First-principles data

compound, symmetry, system, method, remark, result
WMo2Se2Te4, P3m1, "(0001) biaxial strain, ε = +2%", rVV10, -, E(ε) − E(0) 9.330 meV atom⁻¹; mean in-plane stress (negative in compression) 2.855 GPa
Li6YLuAs4, C2/m, "(100) biaxial strain, ε = +2%", PET-OMat-S (machine-learned potential), -, E(ε) − E(0) 5.854 meV atom⁻¹; mean in-plane stress (negative in compression) 2.591 GPa
Pb4Cd2Se5Te, P-3m1, "(0001) biaxial strain, ε = +1.5%", DFT (PBEsol), -, E(ε) − E(0) 2.950 meV atom⁻¹; mean in-plane stress (negative in compression) 1.150 GPa
HgSb2Se2Cl2, C2/m, +0.8% biaxial strain in the (001) plane, DFT (r2SCAN), -, E(ε) − E(0) 0.449 meV atom⁻¹; mean in-plane stress (negative in compression) 0.302 GPa
BiSbGeO5, Cm, +2.4% [001] uniaxial strain, r2SCAN+SOC, -, E(ε) − E(0) 2.937 meV atom⁻¹; longitudinal stress in uniaxial tension (+) or compression (−) 2.638 GPa
Hf2ZrTiO8, Cmm2, "(001) biaxial strain, ε = +1.2%", CHGNet 0.3.0 (machine-learned potential), -, E(ε) − E(0) 3.603 meV atom⁻¹; mean in-plane stress (negative in compression) 3.859 GPa
Ba2TcH7, Cm, "+6.75% shear, axes [001] and [010]", vdW-DF3-opt2, -, E(ε) − E(0) 1.611 meV atom⁻¹; shearing stress 0.539 GPa
β-Si3N4, P6_3/m, "+2.25% shear, axes [0001] and [1-100]", DFT (r2SCAN), -, E(ε) − E(0) 1.797 meV atom⁻¹; shearing stress 2.460 GPa
HfCuSi2, P4/nmm, "(001) biaxial strain, ε = +2.4%", PET-OMat-S (machine-learned potential), -, E(ε) − E(0) 13.57 meV atom⁻¹; mean in-plane stress (negative in compression) 5.761 GPa
SrMgAl4, P6/mmm, +2% [11-20] uniaxial strain, DFT (PBEsol), "doubtful: the k-mesh, or the interpolation on it, may be too coarse", E(ε) − E(0) 1.439 meV atom⁻¹; longitudinal stress in uniaxial tension (+) or compression (−) 1.351 GPa
ZnO, P6_3mc, "(11-20) biaxial strain, ε = +1%", PET-MAD-S 1.6 (machine-learned potential), -, E(ε) − E(0) 1.460 meV atom⁻¹; mean in-plane stress (negative in compression) 1.977 GPa
Zn2Hg2SeTe3, P3m1, "-2.4% equibiaxial strain in (10-10), other strain components zero", DFT (PBEsol), -, E(ε) − E(0) 12.31 meV atom⁻¹; mean in-plane stress (negative in compression) -2.913 GPa